DFT results

Cu3MgV4O14 in P1 / HSE (remark: without scattering by spins) / HSE06 lattice thermal conductivity in the a direction at 300 K from the phonon BTE: 1.86 W m-1 K-1 / κph,b (300 K, HSE06 BTE): 1.74 W m-1 K-1 / κL,c (300 K, BTE, HSE06): 2.49 W m-1 K-1 / average isotopically pure lattice thermal conductivity at 300 K (BTE, HSE06): 1.93 W m-1 K-1 / lattice thermal conductivity along the most conductive direction at 300 K from the Boltzmann transport equation with HSE06: 2.51 W m-1 K-1
Y4BSe3 in Cmmm / r2SCAN with the coupling to phonons / r2SCAN electronic specific heat coefficient γ, including any spin-orbit correction: 5.75 mJ/(mol K²)
FeAs2O6 in P-31m / r²SCAN / bulk modulus: 167 GPa
Nb8Mo in Fmmm, (010) facet / r2SCAN+rVV10 / vacuum work function: 3.71 eV
Sr2Ni(SeO3)3 in P-1 / r2SCAN+U / mean atomic volume: 15.0 Å3/atom
Ca4CdTl3 in I4/mmm / r²SCAN / shear modulus: 23 GPa / tensile modulus: 57 GPa
In4Sb3P in P-43m / Boltzmann equation in r2SCAN+rVV10 / coherence fraction κC/(κP + κC) at 300 K from r2SCAN BTE calculations: 1.21 % / highest-to-lowest directional ratio of lattice thermal conductivity κl at 300 K obtained by solving the BTE with r2SCAN force constants: 1.00 / smallest eigenvalue of the κL tensor at 300 K (r2SCAN-BTE): 10.31 W m-1 K-1 / ⟨Γ/ω⟩ (phonon BTE, r2SCAN, 300 K): 1.07 % / average lattice thermal conductivity at 300 K (r2SCAN+rVV10): 10.31 W m-1 K-1
Rb2GeSe3 in C2/m / r²SCAN / ion-clamped dielectric constant (r²SCAN): 3.97
1T''-niobium ditelluride / r2SCAN+rVV10, quasi-harmonic to first order / mean linear CTE (300–1000 K, r2SCAN): 14.8 ppm/K / αV BT (300 K, r²SCAN): 1.53 MPa/K / average Grüneisen parameter at 300 K (r2SCAN): 1.02 / αV/3 at 300 K (r2SCAN): 14.4 ppm/K
NaV(HAsO4)(AsO4) in Pc / r2SCAN+U / calculated energy band gap: 1.27 eV
beryllium aluminate in Pnma / r²SCAN / bulk modulus: 236 GPa; vs lab value: bulk modulus 240 GPa (chrysoberyl, single crystal, 298 K, adiabatic)
defect chalcopyrite HgIn2Te4 in I-4, temperature: 300 / GGA-PBEsol / κL along the c axis at 300 K from the phonon BTE with PBEsol: 1.34 W m-1 K-1